Q: What does one-shot HSE06 on r²SCAN+rVV10 orbitals and geometries give for a free-standing HfO<sub>2</sub> slab (parent phase: polar orthorhombic Pca21, orientation: (011), cation layers: 10) (polar axis along c, clean surfaces) (remark: not checked against measurements; it may have no barrier to the lower form; only metastable; the k-mesh can miss a band edge)?
A: The electron affinity (from the bulk band edge, polarization's positive face) is -0.55 eV and the electron affinity (from the bulk band edge, polarization's negative face) is 2.38 eV.

Q: What does HSE06-D3(BJ)//r²SCAN+rVV10 give for the etch step (*Si)2(*SiH)SiF + HF(g) + NH3(g) → (*Si)2SiF2 + *SiH2 + NH3(g) (HF breaking the Si-Si dimer bond, with NH3 as the proton's relay) on Si(100)-(2×1), with one H on each dimer atom (1.18 nm² cell) (remark: r2SCAN+rVV10 missed its lab check on barriers; a higher saddle may lie on the way; the saddle covers only a later part of the step)?
A: The activation barrier (from the adsorbed state) is 0.44 eV and the transition-state energy (relative to the separated reactants) is -0.46 eV.